Computed values

r2SCAN meta-GGA run on MgZnO2 (P-4m2) finished: electron effective mass m* = 0.29 mₑ
MACE-MPA-0 (machine-learned potential) run on CdHg3SeTe3 (Pmm2) (remark: without LO-TO splitting) finished: maximum zone-center phonon frequency (no LO-TO splitting) = 141 1/cm